First-principles data

[HSE06 ΔSCF on r2SCAN+rVV10 geometries] hydroxylated monoclinic HfO2(-111), with 2.3 terminal OH and 2.3 bridging OH per nm², surface Hf atom (bonded to 6 O, and to I of the adsorbate; 1.5 Å below the adsorbate-free surface's top heavy atom) beside the adsorbed product of the step O-HfI3* + H2O → O-HfI2(OH)* + HI (earlier: HfI4 binds at O-H and loses I as HI), coverage 0.76 per nm² (remark: its lab check passed, but had no case like this; the product may have lower forms; less sure for a transition metal in a compound): Hf 4f7/2 chemical shift referenced to the substrate's own Hf 4f7/2 line = 0.31 eV
[HSE06 ΔSCF on r2SCAN+rVV10 geometries] a-SiO2 (4.1 Si-CH3/nm²), Hf atom (bonded to 4 Br, and to 2 O of the surface) of intact adsorbed HfBr4, adsorbed at a surface density of 0.69 × 10¹⁴ per cm² (remark: not checked against measurements; one small patch, and a learned potential made the glass; less sure for a transition metal in a compound): Hf 4f7/2 binding energy shift relative to Hf bonded to 4 Br in gas-phase HfBr4 = -1.81 eV
[r2SCAN ΔSCF on r2SCAN+rVV10 geometries] Si(100)-(2×1), with one OH and one H on each dimer, and every OH on the same side of the row, Hf atom (bonded to 4 Br, and to O of the surface) of intact adsorbed HfBr4, coverage 0.85 per nm² (remark: not checked against measurements; less sure, as electrons probably drifted into a level that the hole pulls down; less sure for a transition metal in a compound): Hf 4f7/2 binding energy shift relative to Hf bonded to 4 Br in gas-phase HfBr4 = -2.05 eV, final-state component ΔE_final of the Hf 4f7/2 shift from Hf bonded to 4 Br in HfBr4 gas = -1.39 eV
[PBEsol ΔSCF on r2SCAN+rVV10 geometries] (0001) face of ruthenium with 25% of its hcp hollows filled by oxygen in a 2×2 superstructure, Hf atom (bonded to 4 Br, and to O and 2 Ru of the surface) of intact adsorbed HfBr4, adsorbed at a surface density of 0.99 × 10¹⁴ per cm² (remark: not checked against measurements; partly dissociated, with a bond stretched by over 18%; a bond of the surface opens; less sure for a transition metal in a compound): work-function-corrected Hf 4f7/2 binding energy shift vs. Hf with 4 bonded Br neighbours in HfBr4 vapour (Φ of the adsorbate-free surface added) = -2.67 eV